AlN(0001) slab with three F adatoms per four first-layer Al atoms, C atom (bonded to 3 H and Si) of intact adsorbed SiMe3Cl, areal coverage of 1.00 per square nanometer | HSE06 ΔSCF on r2SCAN+rVV10 geometries (remark: not checked against measurements; the slab has an unscreened polarization field; at best metastable, as a reacted form is lower; a bond of the surface opens) | core-level C 1s binding-energy shift (relative to C bonded to 3 H and Si in gaseous SiMe3Cl): 0.61 eV
bare α-Al2O3(0001), C atom (bonded to H, 2 C and Co; one of 5 alike) of intact adsorbed CoCp(CO)2, coverage 0.73 per nm² | r2SCAN ΔSCF on r2SCAN+rVV10 geometries (remark: not checked against measurements) | core-level C 1s binding-energy shift (relative to C bonded to H, 2 C and Co in gaseous CoCp(CO)2): 0.00 eV | initial-state part of the C 1s shift (relative to C bonded to H, 2 C and Co in gaseous CoCp(CO)2): 0.83 eV